Calculated properties

Compound & Symmetry & Method & Result \\
\hline
PtRb2C6N6 & P-31m, no. 162 & PBEsol & elastic stiffness c44 9.54 GPa; ν_H 0.351; polycrystalline longitudinal sound velocity 2.944 km/s; transverse wave speed c_T in a polycrystalline solid 1.411 km/s; Debye temperature (elastic) 165.7 K \\
Zn2Cd3MgS6 & P31m, no. 157 & MACE-MPA-0+D3(BJ) (machine-learned potential) & elastic stiffness c44 15.24 GPa; ν_H 0.368; polycrystalline longitudinal sound velocity 4.594 km/s; transverse wave speed c_T in a polycrystalline solid 2.098 km/s; Debye temperature (elastic) 248.5 K \\
Ni3Pt2Co2 & I4/mmm, no. 139 & PET-OMat-S (machine-learned potential) & elastic stiffness c44 104.6 GPa; ν_H 0.325; polycrystalline longitudinal sound velocity 4.943 km/s; transverse wave speed c_T in a polycrystalline solid 2.515 km/s; Debye temperature (elastic) 362.9 K \\
In2SeS & P6_3mc, no. 186 & PET-OMat-S+D3(BJ) (machine-learned potential) & elastic stiffness c44 10.92 GPa; ν_H 0.281 \\